## gas-phase dissociative electron attachment e⁻ + MoMe(CO)3 → MoMe(CO)2⁻ + CO
B2GP-PLYP-D3(BJ)//ωB97X-D3(BJ) results
remark: not checked against measurements; a ground state's spin is unsure
reaction threshold energy from thermochemistry at 0 K: 0.11 eV

## reduced-density amorphous InGaZnO$_{4}$ (ρ = 5.53 g cm⁻³), Ga atom (bonded to 5 O; to 4 O without the defect; 2.51 Å from the defect) at interstitial H (charge -1; as a hydroxyl; nearest metals Zn at 2.4 Å, Zn at 2.4 Å, Ga at 2.5 Å, In at 2.9 Å and Ga at 2.9 Å)
LAK on r²SCAN geometries results
remark: such values missed their lab check; a learned potential made the glass; metals trap two of the electrons, and in HSE06 such forms are almost never as stable as charge +1; includes a lasting rearrangement of the glass
C_Q (e²qQ/h) of ⁷¹Ga: 21.3 MHz

## gaseous TaCl4(thf), name: tetrachloro(tetrahydrofuran)tantalum
ωB97M-V//ωB97X-D3(BJ) results
remark: not checked against measurements
adiabatic electron affinity EA_ad: 1.47 eV

## N$_{2}$H$_{4}$* → 2 NH$_{2}$* on NH-precovered Ir(111) (3.9 NH/nm²), supercell area of 1.03 nm²
r²SCAN+rVV10//rev-vdW-DF2 results
remark: the same calculation in rev-vdW-DF2 missed its lab check on clean surfaces' barriers; the layer has a lower arrangement that the search missed; the search may have missed a lower arrangement of the layer
forward activation barrier from the adsorbed reactant: 0.40 eV
reverse activation barrier from the separately adsorbed products: 1.37 eV
ΔE$_{a}$,app (covered − clean), with gas-phase reference states: 0.61 eV

## α-cristobalite SiO$_{2}$(101) at a single-silanol coverage of 4.9 groups/nm², etch step (*O)3SiCl + HF(g) + H2O(g) → (*O)2SiClF + *OH + H2O(g) (HF breaking the Si-O back bond, with H2O as the proton's relay), cell area 1.63 nm²
HSE06-D3(BJ)//r²SCAN+rVV10 with a ωB97M-V cluster correction results
remark: r2SCAN+rVV10 missed its lab check on barriers; a better way to the gas may need less; a higher saddle may lie on the way; a lower path may exist
effective activation energy E$_{a}$,eff (largest rise from any state to any subsequent state, desorption included): 1.60 eV

## B3 AlSb, N replacing Sb (N$_{\mathrm{Sb}}$)
DD-RSH-CAM results
remark: spin-orbit coupling matters here, and is left out
acceptor ionization energy (1-/0): 1.26 eV
(1-/0) CTL below the CBM: 0.53 eV

## Si(001)-(2×1):H, reaction H* + H* → H2(g) (recombinative desorption) at facing atoms of two dimer rows (Si-H and Ge-H), 2.36 nm² supercell
r²SCAN+rVV10 results
remark: not checked against measurements
net reaction energy to the desorbed, separated products: 2.06 eV

## aqueous hydrolysis of the Si–O bond in the Ga silicate model cluster Si(OH)$_{3}$-OGa(OH)$_{2}$(H$_{2}$O) with the assistance of H$_{3}$PO$_{4}$, associative pathway, 3 additional explicit waters, etchant concentration 1 mol/L
LC-ωPBE-D3(BJ)/SMD//B3LYP-D4 results
remark: this method missed its lab check; includes the metal's uptake of water; the metal may hold too few waters; forms with a further bridge, which can be much lower, were left out
Gibbs free energy of the fourth transition state (Si-O bond cleavage) relative to the separated reactants at 25 °C: 53.3 kJ/mol
Gibbs energy ΔG of the post-reactive complex relative to the reactants at infinite separation (25 °C): -3.9 kJ/mol